With r²SCAN+rVV10//rev-vdW-DF2, we obtain for *CH3CH2C(O)CHCCC → *CH3CHC(O)CHCCC + *H over Ir(211) (remark: not checked against measurements) a ΔrE for separately adsorbed species of -0.65 eV.
With ωB97M-V//r²SCAN+rVV10, we obtain for the etch step (*N)2Si(OH)2 + H2O(g) → (*N)Si(OH)3 + *NH (H2O breaking the Si-N back bond; once the site has reacted with 1 H2O; the site also has a dative bond to *NH2) on β-Si3N4 (0001) slab with 6.0 surface NH2 and 6.0 surface NH per square nanometer (1.50 nm² slab cell) (remark: not checked against measurements; other bonds change too) a reaction energy relative to the separated reactants of -1.44 eV and a best-site reaction energy, ΔEr, with the separated reactants as the zero of energy of -1.64 eV.
Calculations on the reaction Ru(CH2CHCH2)(cod)* → Ru(cod)* + CH2CHCH2* on Ru(0001) (cod: 1,5-cyclooctadiene) with optB88-vdW//rev-vdW-DF2 (remark: this method puts whole depositions too far uphill) yield a ΔrE for separately adsorbed species of -0.23 eV.
Calculations on the reaction Hf(MeCp)2Me(OMe) → Hf(MeCp)2(OMe)* + Me* (Hf(MeCp)2Me(OMe) = methoxo(methyl)bis(methylcyclopentadienyl)hafnium) at a full inhibitor layer of aniline (bound by aniline → C6H6N* + ½ H2; 5.4 per nm²), less one molecule per cell, on Cu (111), bare (in-plane cell area 1.48 nm²) with r²SCAN+rVV10 (remark: not checked against measurements; a surface atom is drawn up, over an unknown barrier) yield a reaction energy to the adsorbed products, relative to the separated reactants of 1.40 eV.
With optB88-vdW//r²SCAN+rVV10, we obtain for the reaction WF6 → WF5* + F* (with further changes of bonds) on disordered RuO2 layer on Ru(0001), with 3.8 OH per nm² (a model of ruthenium's native oxide) (in-plane cell area 1.57 nm²) (remark: not checked against measurements; its electronic state is in doubt; one patch of a glass that a learned potential made; other bonds change too) an energy change from isolated reactants to adsorbed products, surface annealed of -1.43 eV.
Calculations on the reaction Mo((CH3)3CN)2(CH3NCH2)(N(CH3)2)* → Mo((CH3)3CN)2(N(CH3)2)* + CH3NCH2* on Mo(111) with r²SCAN+rVV10//rev-vdW-DF2 (remark: this method puts whole depositions too far uphill) yield a ΔrE for separately adsorbed species of -1.22 eV.
With ωB97M-V//r²SCAN+rVV10, we obtain for the reaction Ru(dmpd)* + H2 → RuH* + Hdmpd on amorphous SiO2 with 4.1 OH per nm², carrying the product of O-H* + Ru(dmpd)2 → O-Ru(dmpd)* + Hdmpd (in-plane cell area 1.45 nm²) (remark: not checked against measurements; one patch of a glass that a learned potential made; the precursor's own reaction is doubtful; the slab has a lower form) a reaction energy to the adsorbed products, relative to the separated reactants of -0.40 eV, a reaction energy from the separated reactants to the separated products of 2.01 eV and a ΔE_des (gaseous product) of 2.41 eV.
Calculations on the reaction SiMe3Cl → C3H8ClSi* + H* (by C-H scission, with the H going to the surface's N; SiMe3Cl = chlorotrimethylsilane) on bare TiN(100) slab (in-plane cell area 1.16 nm²) with r²SCAN+rVV10 (remark: not checked against measurements; its electronic state is in doubt) yield a reaction energy to the adsorbed products, relative to the separated reactants of 0.04 eV.
Calculations on the elementary step SiClN(C(CH3)(NCH3))(CH3)* → SiCl* + Me-amd* on the silicon-terminated (111) surface of CoSi2 (Me-amd: N,N'-dimethylacetamidinate) with rev-vdW-DF2 (remark: not checked against measurements) yield a ΔrE for separately adsorbed species of 0.21 eV.
Calculations on the reaction [C4H9S]* + MoO2Cl2 → Cl* + [C4H9S]MoO2Cl at a full inhibitor layer of butanethiol (bound by BuSH + OH* → C4H9S* + H2O; 2.7 per nm²) on amorphous TiO2 with 4.1 OH per nm² (1.46 nm² cell) with ωB97M-V//r²SCAN+rVV10 (remark: not checked against measurements; one patch of a glass that a learned potential made) yield a reaction energy from the separated reactants to the separated products of 0.24 eV.
Calculations on the reaction Cu(cyclo[CH2CH2CHCHCH2CHCHCH])* → Cu* + cyclo[CH2CH2CHCHCH2CHCHCH]* on Al-terminated θ-CuAl2(001) with r²SCAN+rVV10//rev-vdW-DF2 (remark: this method puts whole depositions too far uphill; the surface itself rearranges) yield a ΔrE for separately adsorbed species of 0.27 eV.
Calculations on the etch step (*Si)2SiCl2 → the surface without it + SiCl2(g) (SiCl2 leaving; once the site has reacted with 1 HCl) on Si(100)(2×1)-Cl, one Cl atop each dimer atom (1.18 nm² slab cell) with r²SCAN+rVV10 (remark: this method missed its lab check on desorption; includes the strain of a crowded layer) yield a reaction energy to the separated products of 2.86 eV and an energy to desorb the gaseous product of 0.59 eV.